| Crystal | Symmetry | Functional | avg. NN distance at the Cl site (3 neighbors) [Å] |
|---|---|---|---|
| Te4Sb3AsCl4 | Cm, no. 8 | rVV10 | 2.962 |
| La4AsPCl4 | C2/m, no. 12 | r²SCAN+D3(BJ) | 2.948 |
| CaSnCl4 | C2/m, no. 12 | r²SCAN+rVV10 | 2.797 |
| LiYCl4 | C2/m, no. 12 | HSE06+D3 | 2.630 |